Calculated properties

Crystal  Space group  System  Functional  Remark  min. Hf-N distance at max. stress (neighbors defined at zero strain) [Å]  max. Hf-N interatomic distance at max. stress (zero-strain neighbor list) [Å]
HfN  Fm-3m, #225  in tension along [110], other stresses relaxed  r²SCAN  past the first instability in r2SCAN  2.13  2.63